Q: What does HISS+SOC give for the (010) facet of orthorhombic SrMg$_2$O$_3$ [No. 71] (thickness t = 8.3 Å)?
A: The ionization potential (IP) is 5.92 eV.

Q: What does DFT (r2SCAN) give for the (100) facet of tetragonal Pd$_2$Cu$_2$InSn [No. 107] (thickness t = 3.8 Å)?
A: The vacuum work function is 4.51 eV.

Task: estimate the PET-MAD-S 1.6 (machine-learned potential) result for Fr2TlRhF6 [Fm-3m].
Answer: lowest zone-center optical phonon frequency (negative if imaginary) 58.61 cm⁻¹

Q: What does HSE03 give for Bi substituting for Se (site 4 of 4) in InGaSe2 [P3m1] (1 in 16) (remark: doubtful)?
A: The total magnetization of the cell is 0.000 μB and the maximum local spin moment is 0.000 μB.

Task: estimate the DFT (r2SCAN) result for the (010) facet of monoclinic ordered AlAs$_{0.4}$Sb$_{0.6}$ [No. 8] (thickness t = 6.3 Å).
Answer: ionization potential (IP) 5.32 eV

Task: estimate the GAM result for orthorhombic Ir$_3$Fe$_2$Ni$_2$ [No. 63].
Answer: net magnetization 1.10 μB per atom

Task: estimate the HISS result for the (100) surface of CsCdAs [P4/nmm] (9.2 Å film).
Answer: ionization potential (IP) 3.24 eV

Q: What does DFT (LDA) give for the (100) facet of tetragonal NbGeAs [No. 129] (thickness t = 7.1 Å) (remark: doubtful: it includes the strain energy of another functional's geometry)?
A: The surface energy γ is 1.86 J/m2.

Q: What does DFT (r2SCAN) give for rhombohedral La$_2$PTe [No. 160]?
A: The formation energy per atom is -1.86 eV atom⁻¹.

Q: What does hybrid DFT (HSE06) give for nickel replacing copper (next to 3 Ag and 9 Cu) in trigonal Co$_2$AgCu$_3$ [No. 156] (8.33% Ni-doped) (remark: doubtful: the cells may be in different spin or electronic states, so their differences needn't come from the stated change)?
A: The DOS near E$_F$ (about ±0.4 eV) is 0.281 states/eV per atom, the spin polarisation in the vicinity of the Fermi level is -19.65 %, the total magnetization of the cell is 15.67 μB and the maximum local spin moment is 2.146 μB.

Task: estimate the DFT-PBEsol result for Pb substituting for Sn in Ta3Sn [P4/mmm] (1 in 8).
Answer: DOS near E$_F$ (about ±0.4 eV) 0.699 states/eV per atom

Task: estimate the hybrid DFT (HSE06) result for a neutral V-on-P antisite (9-fold site) in VNiP [P-62m] (27-atom cell, from the pure elements) (remark: doubtful: it includes the strain energy of another functional's geometry).
Answer: defect formation energy 3.47 eV

Task: estimate the DFT (r2SCAN) result for cadmium replacing thallium in orthorhombic Tl$_2$PdCl$_3$Br [No. 38] (site fraction 1/8).
Answer: theoretical largest gap near E$_F$ 1.095 eV and theoretical energy gap between occupied and unoccupied states 0.000 eV

Q: What does DFT-PBEsol give for the (10-10) facet of hexagonal Sc$_6$RuGe$_2$ [No. 189] (thickness t = 6.2 Å)?
A: The surface energy γ is 1.39 J/m2.

Q: What does DFT-PBEsol give for cadmium replacing palladium (next to 6 Al and 7 Pd) in orthorhombic Pd$_5$Al$_3$ [No. 55] (site fraction 1/20)?
A: The DOS near E$_F$ (about ±0.4 eV) is 0.346 states/eV per atom.

Q: What does DFT-PBEsol give for a neutral In vacancy (12-fold site) in HfCoIn5 [P4/mmm] (28-atom cell)?
A: The DOS near E$_F$ (about ±0.4 eV) is 0.459 states/eV per atom.

Q: What does DFT-PBEsol give for the (101) facet of tetragonal Cr$_3$B$_2$ [No. 127] (thickness t = 7.6 Å) (remark: doubtful: the cells may be in different spin or electronic states, so their differences needn't come from the stated change)?
A: The DOS near E$_F$ (about ±0.2 eV) is 0.860 states/eV per atom.

Q: What does DFT-PBEsol give for Fe substituting for Pt (site 2 of 5) in VPt12Pd3 [P4/mmm] (8.33% Fe)?
A: The DOS near E$_F$ (about ±0.4 eV) is 1.092 states/eV per atom, the spin polarisation in the vicinity of the Fermi level is -3.62 %, the total magnetization of the cell is 5.41 μB and the maximum local spin moment is 3.291 μB.

Q: What does optPBE-vdW give for monoclinic HgZn$_4$S$_3$Te$_2$ [No. 8]?
A: The theoretical smallest direct gap is 0.623 eV.

Task: estimate the r2SCAN+SOC result for ThPt2B2C [I4/mmm].
Answer: DOS near E$_F$ (about ±0.2 eV) 0.399 states/eV per atom

Q: What does MVS give for the neutral oxygen interstitial in tetragonal Y$_3$ZnAl$_2$ [No. 123] (calculated in a cell of 24 atoms)?
A: The DOS near E$_F$ (about ±0.4 eV) is 0.398 states/eV per atom.

Q: What does r2SCAN+SOC give for gold replacing molybdenum in hexagonal MoAl$_5$ [No. 182] (site fraction 1/8)?
A: The DOS near E$_F$ (about ±0.4 eV) is 0.224 states/eV per atom.

Q: What does WC give for the (110) facet of tetragonal Al$_2$SiS [No. 122] (thickness t = 7.8 Å) (remark: doubtful: it includes the strain energy of another functional's geometry)?
A: The surface energy γ is 0.80 J/m2.

Q: What does DFT (r2SCAN) give for a neutral In vacancy (site 4 of 5) in In12SnBi3 [P4/mmm] (32-atom cell, from the pure elements) (remark: doubtful: it relaxed to a cell whose proportions differ from the given one's by over 8%)?
A: The defect formation energy is 0.20 eV.

Task: estimate the DFT (r2SCAN) result for cadmium replacing copper in L12 Au$_3$Cu (site fraction 1/8).
Answer: DOS near E$_F$ (about ±0.4 eV) 0.287 states/eV per atom

Q: What does DFT (r2SCAN) give for orthorhombic ordered Hg$_{0.5}$Zn$_{0.5}$S [No. 26]?
A: The volume is 22.5 A^3/atom.

Task: estimate the r2SCAN+D4 result for Se substituting for P (site 2 of 2) in Sr8AuP5 [I-4] (1 in 10).
Answer: substitution energy -1.34 eV

Q: What does DFT-PBEsol give for monoclinic Rb$_2$NaLiCu$_2$As$_2$ [No. 6]?
A: The volume is 26.3 A^3/atom.

Q: What does DFT (r2SCAN) give for neutral antisite hafnium on the tin sublattice (site 1 of 2) in a sheet of HfNbSn$_2$S$_8$ (calculated in a cell of 36 atoms)?
A: The DOS near E$_F$ (about ±0.4 eV) is 0.268 states/eV per atom.

Q: What does hybrid DFT (HSE06) give for the (010) facet of monoclinic RbLiCd$_3$O$_4$ [No. 8] (thickness t = 5.5 Å)?
A: The ionization potential (IP) is 5.26 eV.

Task: estimate the DFT (r2SCAN) result for monoclinic hafnium monosilicide (HfSi) [No. 15].
Answer: theoretical VBM–CBM gap 0.00 eV

Task: estimate the AM05 result for the (0001) facet of trigonal yttrium(III) fluoride (YF$_3$) [No. 165] (thickness t = 3.5 Å).
Answer: ionization potential (IP) 8.17 eV